Calculated properties

The band of the bend of OH bonded to Si (the lower in wavenumber of 2 such; one mode per cell) at the reacting site after the step Ge-O-H* + Hf(NMe2)4 → Ge-O-Hf(NMe2)3* + HNMe2 (earlier: GeCl4 binds at O-H and loses Cl as HCl, then H2O replaces the grafted group's Cl with OH, releasing HCl (three times)) on low-cristobalite SiO2(101) (single-silanol coverage: 4.9 nm⁻²) (1.6 nm² cell) was studied in rev-vdW-DF2 (remark: not checked against measurements; the product may have lower forms), where its integrated IR absorption intensity per cell, polarised along the surface normal equals 1.4 km/mol.
Within DFT (PBEsol), the band of the Al-C stretch of CH3 bonded to Al and Ru (mixed with the Al-O stretch of O bonded to Al and three Ru; the higher in wavenumber of 2 such; one mode per cell) at the reacting site after the step AlMe3 → AlMe2* + Me* on p(2×2)-O on Ru(0001) at a quarter monolayer in hcp hollows (1.0 nm² cell) (remark: not checked against measurements; the product may have lower forms) is found to have an integrated IR absorption intensity per cell, polarised along the surface normal of 2.0 km/mol.
Within r²SCAN+rVV10, the band of the torsion of SiH bonded to Ge (mixed with the bend of H bonded to two Si; one mode per cell) at the reacting site after the step SiH2Cl* → SiH* + HCl(g) (at two bonded surface atoms (Ge-SiH2Cl and Ge-H)) on otherwise hydrogen-covered silicon (110) face (1.3 nm² cell) (remark: not checked against measurements; the product may have lower forms) is found to have an integrated IR absorption intensity per cell, polarised along the surface normal of 1.7 km/mol.